DFT results

Crystal & Functional & Result \\
\hline
a Σ3 twist (110) grain boundary in Mo with O in hole 1 and S in hole 3 & PET-MAD (a learned potential) & segregation energy per point defect -1.52 eV; excess volume V$_{ex}$ 0.893 Å \\
a Σ5(310) grain boundary in Cu with C in hole 1 & PET-MAD (a learned potential, grain ang: 18, relaxed ang: 12) & segregation energy per point defect -0.599 eV; excess volume V$_{ex}$ 0.435 Å \\
(21$\bar{3}$0) GB in Ru (configuration 2) with interstitial S at site 1 & PET-MAD (a learned potential) & segregation energy per point defect -1.42 eV; grain boundary formation energy 0.869 J/m2; excess volume V$_{ex}$ 0.593 Å \\
a Σ9(114) grain boundary in Cu with S for its roomy atom and its tight atom taken out, in a 2-fold cell & PET-MAD (a learned potential) & segregation energy per point defect -0.108 eV; excess volume V$_{ex}$ 0.570 Å \\
a Σ11(113) grain boundary in Rh with Cl for its roomy atom & PET-MAD (a learned potential) & segregation energy per point defect -0.95 eV; grain boundary formation energy -0.841 J/m2; excess volume V$_{ex}$ 1.69 Å \\
Ru (10$\bar{1}$3) GB with interstitial C (site 1) and a host vacancy (loose site) & PET-MAD (a learned potential) & segregation energy per point defect -0.277 eV; excess volume V$_{ex}$ 0.601 Å \\
a Σ3(111) grain boundary in W with B in hole 1, in a 3-fold cell & PET-MAD (a learned potential) & segregation energy per point defect -2.76 eV; grain boundary formation energy 1.52 J/m2; excess volume V$_{ex}$ 0.422 Å \\
a Σ5(210) grain boundary in Ir with Si in hole 1 & r²SCAN & segregation energy per point defect -1.42 eV; grain boundary formation energy 0.246 J/m2; excess volume V$_{ex}$ 0.903 Å; specific resistance γ$_{R}$ 0.636 fΩ m² \\
Σ27(115) boundary of Rh co-doped with H (interstitial site 1) and two F atoms (interstitial site 2 and the large-volume substitutional site) & r²SCAN & segregation energy per point defect -1.88 eV; grain boundary formation energy -3.41 J/m2; excess volume V$_{ex}$ 1.58 Å; specific resistance γ$_{R}$ 0.7079 fΩ m² \\
Σ11(113) grain boundary in Cu with its roomy atom taken out and its tight atom taken out, in a 4-fold cell & PET-MAD (a learned potential) & segregation energy per point defect 0.0335 eV; grain boundary formation energy 1.27 J/m2; excess volume V$_{ex}$ 0.593 Å \\
Cu Σ5(210) grain boundary with Si at interstitial site 1 & PET-MAD (a learned potential) & segregation energy per point defect -0.336 eV; grain boundary formation energy 0.595 J/m2; excess volume V$_{ex}$ 1.03 Å \\
Σ9(114) grain boundary in W, second form, with B in hole 1 and C in hole 3 & PET-MAD (a learned potential) & segregation energy per point defect -3.03 eV; grain boundary formation energy 0.547 J/m2; excess volume V$_{ex}$ 0.482 Å \\
Σ3(112) grain boundary of tungsten with solute C in interstice 1 & PET-MAD (a learned potential) & segregation energy per point defect -1.97 eV; excess volume V$_{ex}$ 0.462 Å \\
a (20-21) grain boundary in Ru with O in hole 2 & r²SCAN & segregation energy per point defect -1.03 eV; grain boundary formation energy 0.323 J/m2; excess volume V$_{ex}$ 0.340 Å; specific resistance γ$_{R}$ 0.6208 fΩ m² \\
Σ7(123) tungsten grain boundary containing an interstitial sulfur impurity at site 1 & PET-MAD (a learned potential) & segregation energy per point defect -3.48 eV; excess volume V$_{ex}$ 0.723 Å \\
Σ13(510) boundary in molybdenum with boron atoms occupying interstices 1 and 3 & PET-MAD (a learned potential) & segregation energy per point defect -1.72 eV; grain boundary formation energy -0.492 J/m2; excess volume V$_{ex}$ 0.625 Å \\
Σ7(123) tungsten grain boundary containing an interstitial fluorine impurity at site 3 & PET-MAD (a learned potential) & segregation energy per point defect -4.16 eV; excess volume V$_{ex}$ 0.744 Å \\
(10$\bar{1}$2) grain boundary in Ru with a vacancy at the tight site in a 3-fold supercell & PET-MAD (a learned potential) & segregation energy per point defect -0.908 eV; grain boundary formation energy 1.16 J/m2; excess volume V$_{ex}$ 0.185 Å \\
a Σ17(410) grain boundary in Mo with O in hole 1 & r²SCAN & segregation energy per point defect -3.23 eV; grain boundary formation energy 0.902 J/m2; excess volume V$_{ex}$ 0.369 Å; specific resistance γ$_{R}$ 0.9628 fΩ m² \\
Σ17(410) grain boundary in Mo with a vacancy at the loose site & PET-MAD (a learned potential) & segregation energy per point defect 0.497 eV; grain boundary formation energy 3.08 J/m2; excess volume V$_{ex}$ 0.533 Å \\
Σ5(210) GB in Mo with C substituted at the compressed site & PET-MAD (a learned potential) & segregation energy per point defect -2.16 eV; grain boundary formation energy 0.389 J/m2; excess volume V$_{ex}$ 0.416 Å \\
Σ11(113) GB in Rh with substitutional B at the compressed site & PET-MAD (a learned potential) & segregation energy per point defect -0.405 eV; grain boundary formation energy -0.113 J/m2; excess volume V$_{ex}$ 0.663 Å \\
Co Σ5(210) grain boundary with S at interstitial site 1 & r²SCAN (mesh ang: 32) & segregation energy per point defect -1.97 eV; grain boundary formation energy -0.813 J/m2 \\
Mo Σ11(113) GB with a loose-site vacancy and co-segregated interstitials C (site 1) and S (site 3) & PET-MAD (a learned potential) & segregation energy per point defect -0.803 eV; grain boundary formation energy 1.88 J/m2; excess volume V$_{ex}$ 1.01 Å \\